First-principles data

monoclinic AlLa4Lu2O12Sc (Cm, #8) by PBE → mean distance from Sc to its 4 nearest neighbours 2.066 Å, mean distance from Al to its 4 nearest neighbours 1.820 Å